DFT results

reaction Mo(PhEt)2* → Mo(PhEt)* + PhEt* on Mo(110) precovered with 4.6 NH per nm², 1.75 nm² cell, PhEt: ethylbenzene | optB88-vdW//rev-vdW-DF2 (remark: the same calculation in rev-vdW-DF2 missed its lab check on clean surfaces' barriers; the path may rise further; any barrier to entering the layer is left out; only an estimate, as no saddle converged) | transition-state energy relative to the gas-phase reactant: -0.16 eV
reaction Ru(chd)(CO)3* → Ru(CO)3* + chd* on Ru(10-15) precovered with 5.9 O per nm², 1.69 nm² cell, chd: 1,3-cyclohexadiene | rev-vdW-DF2 (remark: this method missed its lab check on clean surfaces' barriers; the barrier may be far too high, as the path may not begin at the reactant's lowest pose; the layer rearranges into a higher form than its reference, and a lower one may exist; the search may have missed a lower arrangement of the layer; DFT didn't follow the whole path) | transition-state energy relative to the gas-phase reactant: -1.03 eV